{"compound": "Cu", "space_group": "#225", "system": "Ru_Cu-H_i pair, 108-site supercell, pair separation 1.69 Å, 3 common host neighbors, H coordinated by 3 Cu", "method": "DFT-r2SCAN", "nearest H–Cu separation [Å]": 1.66}